Simulation summary

compound; symmetry; system; functional; remark; result
triclinic Y8ZnAl2; No. 2; Lu_Y (next to 2 Al, 10 Y and 1 Zn), 1 in 24; DFT-HSE06; -; electronic density of states near the Fermi level (within about 0.4 eV) 0.766 states/eV per atom
Fe5PtPd4; P4/mmm; -; EV93; -; "electronic density of states near the Fermi level (within about 0.4 eV) 0.669 states/eV per atom; electron spin polarization in an energy window around EF -58.19 %; largest on-site spin moment 2.991 μB"
monoclinic In5Al2Sb7; No. 8; Sn_In (site 1 of 5), 1 in 15; OFR2; doubtful: it includes the strain energy of another functional's geometry; substitutional energy 0.9 eV
orthorhombic Zr3PAs; No. 63; -; HISS; -; calculated bandgap energy 0.0 eV